Simulation summary

Compound  System  Theory  Density of states within about 0.2 eV of the Fermi energy [states/eV per atom]
Ni6Zn2Ge  (10-10) film, about 12 Å thick (on the ordered crystal's own axes), with Au for the outermost Ni  AM05  0.684